Calculated properties

* Ga4NP2As [Pmm2]: PET-MAD-S 1.6 (machine-learned potential) enthalpy of formation -0.4 eV atom⁻¹
* Al4Se3S2 [C2/m]: PET-OMat-S (machine-learned potential) enthalpy of formation -0.7 eV atom⁻¹
* NbTiMoTe₆ [P3m1, no. 156]: r²SCAN+rVV10 (remark: doubtful: it includes the strain energy of another functional's geometry) enthalpy of formation -0.5 eV atom⁻¹
* Na₄Co₃IrTe₈ [R-3m, no. 166]: DFT (PBEsol) enthalpy of formation -0.3 eV atom⁻¹
* InGa₆N₃As₄ [R3m, no. 160]: DFT (r2SCAN) enthalpy of formation -0.2 eV atom⁻¹
* AgGaSe2 [Ibam]: WC (remark: doubtful: it includes the strain energy of another functional's geometry) enthalpy of formation -0.3 eV atom⁻¹; vs experiment: AgGaSe2 (I-42d): formation enthalpy -239.4 kJ/mol (298 K, EMF)
* MoP₂ [C2/m, no. 12]: MACE-MPA-0 (machine-learned potential) enthalpy of formation -0.5 eV atom⁻¹
* YPt₃Ge [P4mm, no. 99]: r²SCAN-L enthalpy of formation -0.9 eV atom⁻¹
* Pb₃GeHg₂Te₆ [Cmmm, no. 65]: DFT (r2SCAN) enthalpy of formation -0.2 eV atom⁻¹
* KNa2P [R3m]: PET-MAD-S 1.6 (machine-learned potential) enthalpy of formation -0.4 eV atom⁻¹
* Ti₃AlN₂ MAX phase: SevenNet-l3i5 (machine-learned potential) enthalpy of formation -1.4 eV atom⁻¹
* BaRu₂Sb₂ [I4/mmm, no. 139]: DFT (r2SCAN) enthalpy of formation -0.5 eV atom⁻¹
* In₄BiAs₂Sb [C222, no. 21], C222-type ordering: DFT (PBEsol) enthalpy of formation -0.1 eV atom⁻¹
* Mn₅V₃ [Cmmm, no. 65]: AM05 (remark: doubtful: it includes the strain energy of another functional's geometry) enthalpy of formation 0.1 eV atom⁻¹
* AsS [F-43m]: SCAN+rVV10 enthalpy of formation 0.5 eV atom⁻¹; vs experiment: AsS (realgar, P21/c): formation enthalpy -30.9 kJ/mol (298.15 K)
* C₆H₂₂Br₄N₂Sn [P-1, no. 2]: DFT (r2SCAN) (remark: doubtful: it includes the strain energy of another functional's geometry) enthalpy of formation -0.4 eV atom⁻¹
* InGa₅P₃As₃ [Pmm2, no. 25]: hybrid DFT (HSE06) (remark: doubtful: it includes the strain energy of another functional's geometry) enthalpy of formation -0.5 eV atom⁻¹
* Ba₂Cd₂Sb₂O [I4/mmm, no. 139]: DFT (r2SCAN) enthalpy of formation -1.1 eV atom⁻¹
* Zr₆O₂N [P-31m, no. 162]: SevenNet-0 (machine-learned potential) enthalpy of formation -1.5 eV atom⁻¹
* FeCo₃Ni₃ [Cm, no. 8]: DFT (PBEsol) enthalpy of formation 0.0 eV atom⁻¹
* Sn3Ge12Si [R3m]: SCAN (remark: doubtful: it includes the strain energy of another functional's geometry) enthalpy of formation 0.1 eV atom⁻¹
* Pb₃CdS₂Se₂ [R3m, no. 160]: DFT (r2SCAN) enthalpy of formation -0.7 eV atom⁻¹
* SnPtO₄ [I4₁md, no. 109]: RPA@r²SCAN enthalpy of formation -1.2 eV atom⁻¹
* Sr₂Cu₂MgO₂Se₂ [I4/mmm, no. 139]: DFT (PBEsol) enthalpy of formation -1.7 eV atom⁻¹